Simulation summary

SiO2(101) (α-cristobalite, single SiOH: 4.9 nm⁻²), C atom (bonded to H, O and 2 C; one of 3 alike) of intact adsorbed Al(OiPr)3, coverage 0.61 per nm²
functional: HSE06 ΔSCF on r2SCAN+rVV10 geometries
remark: its lab check passed, but had no case like this
BE(C 1s) relative to E_vac of the surface prior to adsorption (single-line experimental calibration): 291.60 eV

(0001) face of ruthenium with 25% of its hcp hollows filled by oxygen in a 2×2 superstructure, C atom (in C9H9O3Ru; bonded to 2 H, C and Ru; C-C 1.42 Å, C-Ru 2.25 Å) of the adsorbed product of the step Ru(dmbd)(CO)3 → C9H9O3Ru* + H* (Ru(dmbd)(CO)3 dissociates at a C-H bond of one of the diene's methyls; dmbd = 2,3-dimethylbutadiene), coverage 0.99 per nm²
functional: RPBE ΔSCF on r2SCAN+rVV10 geometries
remark: its lab check passed, but had no case like this; the product may have lower forms
C 1s XPS peak position on a Fermi-referenced binding-energy scale calibrated with one measured line: 284.37 eV